Calculated properties

- Ba5Al9H (space group P1, No. 1), treated as non-magnetic: r2SCAN ρ 3.94 g/cc, cohesion energy 3.25 eV/atom, DOS(E_F) 0.433 per eV per atom
- LuBiO2Cl2 (space group P2_1/m, No. 11): r2SCAN+D4, averaged at 300 K average hole effective mass 1.65 m₀
- WS2:Nb ([Nb] = 10^20.27 cm⁻³, growth temperature 1100 °C, anion share 0.8): HSE06 defect energies with mass action (remark: in holes, at the solubility limit) doping limit in cm⁻³ (log10) 20.66
- Si:Ga (N_Ga = 10^19.9 cm⁻³, T_growth = 900 °C): VASP (PBEsol) log10 of the hole concentration in cm⁻³ 19.90, acceptor binding energy 0.0362 eV, log₁₀(solubility/cm⁻³) 19.88, supersaturation of the dopant 0.00742 eV
- (111)-oriented fcc elemental silver surface: r2SCAN+rVV10 γ_surf 1.2 J/m^2 [experiment: Ag (Fm-3m): mean surface energy 1.14 J/m² (crystal-vapour)]
- oxygen (coordination number 3) next to Sn and Nb in the HfO2 host with μ(O) at −3 eV relative to its reference: VASP (PBEsol, Makov-Payne) relaxation energy (1st e⁻) 0.662 eV, optical trap depth of the first electron 1.76 eV, effective correlation energy U 0.292 eV, BE -0.00111 eV
- IrB3S3 (space group Cmc2_1, No. 36): r2SCAN calculated E_gap 2.7 eV
- CuBr grown at 220 °C with anion share 1, incorporating 35% CuI and 10^17.5 lithium atoms per cm³: HSE (33% exact exchange) defect energies in mass action log₁₀(solubility/cm⁻³) 21.20, supersaturation of the dopant -0.362 eV
- B11 TiAu: r2SCAN enthalpy of formation -0.5 eV/atom
- AlSb with 12% AlAs, doped with 10^19.3 cm⁻³ Ge, grown at 800 °C with anion share 0: our DFT code (r2SCAN) log10 of the hole concentration in cm⁻³ 19.30, log₁₀(solubility/cm⁻³) 20.18, supersaturation of the dopant -0.408 eV
- Na5GdMo4O16 (space group I4_1/a, No. 88), Na self-interstitial (Na_{i}): r2SCAN single-atom sodium binding energy in the host -0.18 eV, volume occupied by a single inserted Na atom 8.0 Å³, insertion voltage for a single Na atom -0.18 V, total magnetic moment of the cell with one extra Na atom relative to the pristine cell 1 Bohr magnetons, initial Na insertion voltage -0.18 V
- Rb3Sr2Al10Ge2 (space group I4/mmm): r2SCAN+rVV10 enthalpy of formation -0.2 eV/atom
- magnesium metastannate (MgSnO3) (space group Pnma, No. 62): r2SCAN magnetic moment per atom 0.0 μB/atom
- shandite-type Pd3Tl2S2: r2SCAN+rVV10 volume 20 Å³ per atom
- (011)-oriented RhPtGe surface (space group Pnma, No. 62): r2SCAN vacuum work function 4.9 eV
- LiSiBO4 (space group I-4): r2SCAN ρ 2.77 g/cc, E_hull (compound itself excluded from the hull) -8 meV per atom, cohesion energy 6.17 eV/atom